hybrid DFT (HSE06) predicts that TaNb2Mo2Rh (space group I4mm) (P = 4 GPa) has a density of states within about 0.4 eV of the Fermi level of 0.464 states/eV per atom.

PET-OMAD-S (machine-learned potential) predicts that WMoRu3Rh3 (space group Amm2) has a volume of 14 Å³/atom.

DFT (PBEsol) predicts that Be2Ge2P3Sb (space group C2) has a formation energy of -0.2 eV/atom.

hybrid DFT (HSE06) predicts that CuAu-type InGaP2 (ε_[001] = -0.5%, uniaxial) has a computed band gap of 1.8 eV. In the lab, unstrained InGaP2 (phase not stated) shows a band gap of 1.86 eV (lattice-matched to GaAs; varies with ordering).